We ran TASK on r2SCAN+rVV10 geometries on 2H-MoSe2 (P63/mmc) with As on 1.56% of the Se sites (5.0×10²⁰ cm⁻³) (bulk layered crystal, periodic array of neutral dopants, at the undoped r2SCAN+rVV10 lattice, no spin-orbit coupling) (remark: the same calculation in HSE06 missed its lab check; the sampled k-points may miss some valleys) and found that its m*h,opt is 1.02 mₑ and its bare free-carrier plasmon energy is 0.827 eV.
When 2H-WSe2 (P63/mmc) with Nb on 4.17% of the W sites (6.7×10²⁰ cm⁻³) (bulk layered crystal, periodic array of neutral dopants, at the undoped r2SCAN+rVV10 lattice, no spin-orbit coupling) is calculated with LAK on r2SCAN+rVV10 geometries (remark: the same calculation in HSE06 missed its lab check; the sampled k-points may miss some valleys), the m*h,opt is 0.862 mₑ and the bare free-carrier plasmon energy is 1.04 eV.
We ran LAK on r2SCAN+rVV10 geometries on arsenic-doped 2H-MoSe2 (P63/mmc) at a doping concentration of 2.0×10²¹ cm⁻³ (6.25% of Se sites) (layered bulk, neutral dopants in a periodic supercell, undoped r2SCAN+rVV10 lattice parameters, without SOC) (remark: the same calculation in HSE06 missed its lab check; the sampled k-points may miss some valleys) and found that its m*h,opt is 1.12 mₑ and its bare free-carrier plasmon energy is 1.57 eV.
When 2H-WS2 (P63/mmc) with a substitutional P_S density of 7.7×10²⁰ cm⁻³ (2.08% of the S sublattice) (layered bulk, neutral dopants in a periodic supercell, undoped r2SCAN+rVV10 lattice parameters, without SOC) is calculated with HSE06 on r2SCAN+rVV10 geometries (remark: this method missed its lab check), the m*h,opt is 0.744 mₑ and the bare free-carrier plasmon energy is 1.19 eV.
We ran TASK on r2SCAN+rVV10 geometries on 2H-WS2 (P63/mmc) with V on 2% of the W sites (3.7×10²⁰ cm⁻³) (bulk layered crystal, periodic array of neutral dopants, at the undoped r2SCAN+rVV10 lattice, no spin-orbit coupling) (remark: the same calculation in HSE06 missed its lab check) and found that its m*h,opt is 0.701 mₑ and its bare free-carrier plasmon energy is 0.850 eV.
When B-doped Si (Fd-3m, 9.2×10²⁰ cm⁻³, 1.85 at.% substitutional B) (periodic charge-neutral doping, pristine r2SCAN lattice constants, SOC not included) is calculated with TASK on r2SCAN geometries (remark: the same calculation in HSE06 missed its lab check), the m*h,opt is 0.339 mₑ and the bare free-carrier plasmon energy is 1.93 eV.
We ran LAK on r2SCAN+rVV10 geometries on 2H-MoS2 (P63/mmc) with Ta on 12.5% of the Mo sites (2.3×10²¹ cm⁻³) (bulk layered crystal, periodic array of neutral dopants, at the undoped r2SCAN+rVV10 lattice, no spin-orbit coupling) (remark: the same calculation in HSE06 missed its lab check; the band is ill-defined at some k-points) and found that its m*h,opt is 0.927 mₑ and its bare free-carrier plasmon energy is 1.85 eV.
When boron-doped SiGe (F-43m) with a dopant concentration of 7.3×10²⁰ atoms/cm³ (3.12% of the silicon replaced) (periodically doped ordered alloy, neutral impurities, r2SCAN cell parameters from before doping, excluding SOC) is calculated with HSE06 on r2SCAN geometries (remark: this method missed its lab check), the m*h,opt is 0.322 mₑ and the bare free-carrier plasmon energy is 1.77 eV.